crystal, space group, system, method, result
Ag18CuN6Se5O18, P3, -, r2SCAN, bulk modulus 64 GPa
As12 Be8 P4 Si7 V1, P1, -, r²SCANh, theoretical Eg 1.1 eV
Ag1 In3 Sr2, Cm, -, r2SCAN, average volume per atom 29 Å3/atom
zircon-type ScVO4, I41/amd, -, HSE06, "minimum vertical separation between the two lowest conduction bands near the CBM (HSE06, up to 5 eV) 0.85 eV"
ordered W0.75Mo0.25Se2, P-6m2, Ge on the Se site, "the study of a defect (r²SCAN+rVV10, against HSE06's band edges)", "energy of formation of the defect with the Fermi energy at the gap centre, in the growth limit that favours it 1.67 eV"
Cu3 Zr4, I4/mmm, (105) facet, r2SCAN, surface energy σ 1.9 J/m²
C1 Ge1 Mn2 Y1, Cmcm, -, r2SCAN, net spin moment 0.0 μB/atom
orthorhombic ruthenium sesquisilicide, -, Co in an interstitial position, "the study of a defect (r²SCAN, against HSE06's band edges)", "energy of formation of the defect with the Fermi energy at the gap centre, in the growth limit that favours it 1.33 eV; interstitial E_f at EF = Eg/2 (elemental chemical potential) 0.85 eV"
F48 In8 Ir1 P7, P-1, -, r2SCAN, bulk modulus 14 GPa
Sr2GeO4, P21/c, -, r2SCAN, formation energy per atom -2.7 eV/atom
HgSnS3, P21/m, -, HSE06+D3, "theoretical smallest direct band-gap energy Eg,dir 1.34 eV; theoretical band-gap energy (incl. SOC) 1.35 eV; ρ 6.07 g/cm³; ΔE vs. competing phases 37 meV/atom"
Cd2P2Se6 (cadmium phosphorus triselenide), R-3, -, r2SCAN, r2SCAN high-frequency relative permittivity 7.71